First-principles data

- Cs2CdGeO4 (space group Pca21): r2SCAN+rVV10 net magnetic moment μ 0.0 μ_B/atom
- monoclinic Cs9Sc(BO3)4 (space group C2, #5): r2SCAN net magnetic moment μ 0.0 μ_B/atom